clean (001)-oriented monoclinic HfO₂ surface, surface Hf atom (bonded to 4 O, and to 2 Cl of the adsorbate; 0.8 Å below the adsorbate-free surface's top heavy atom) beside intact adsorbed BCl3, θ = 0.95 nm⁻²; PBEsol ΔSCF on r2SCAN+rVV10 geometries (remark: its lab check passed, but had no case like this; the surface is metastable, as it has a lower form; at best metastable, as a reacted form is lower; a bond of the surface opens; less sure for a transition metal in a compound); Hf 4f7/2 binding energy shift relative to the substrate peak 0.31 eV